When YIrB4 [I4/mmm] is calculated with r²SCAN, the calculated E_gap with SO coupling is 0.00 eV. We ran r²SCAN on Pd4Ca2SbAs3 [P-4m2] and found that its calculated E_gap with SO coupling is 0.00 eV. When InTh2 [I4/mcm] is calculated with r²SCAN, the calculated E_gap with SO coupling is 0.00 eV. When PtTeS [P3m1] is calculated with HSE, the calculated E_gap with SO coupling is 0.00 eV. We ran HSE on Ta3SnS8 [P63mc] and found that its calculated E_gap with SO coupling is 0.00 eV. We ran r²SCAN on Pt2Pd8Ge [C2/m] and found that its calculated E_gap with SO coupling is 0.00 eV. We ran r²SCAN on Ba5Pt2Au5 [C2/m] and found that its calculated E_gap with SO coupling is 0.00 eV. We ran r²SCAN+rVV10 on HgSe [Pm-3n] and found that its calculated E_gap with SO coupling is 0.00 eV. In experiments on HgSe (F-43m), the band gap is 0.0 eV (zero-gap material).